{"compound": "cubic In2O3", "system": "complex of a missing In atom and Zn at the In position, charge -1, spin 1/2, on the In site with 6 O at a mean 2.18 Å and the In site with 6 O at a mean 2.19 Å, about C1 symmetry, nucleus: In with 6 O at 2.14 to 2.35 Å, 3.21 Å from the atom with the most spin", "method": "PBEsol on HSE06 geometries", "remark": "the isotropic part lacks core polarization", "indium-115 isotropic HFC constant [MHz]": -48.3, "axial hyperfine parameter b for indium-115 (with A∥ = a + 2b) [MHz]": -0.74}
{"compound": "ZnGaInO4", "space_group": "P2/m", "system": "N interstitial defect, Ga and Zn ordered in rows, charge +2, spin 1/2, about Cs symmetry, nucleus: In with 6 O at 2.10 to 2.39 Å, 3.07 Å from the atom with the most spin, mean of 2 alike", "method": "HSE", "remark": "the isotropic part lacks core polarization", "indium-115 isotropic HFC constant [MHz]": 50.3, "axial hyperfine parameter b for indium-115 (with A∥ = a + 2b) [MHz]": 3.15}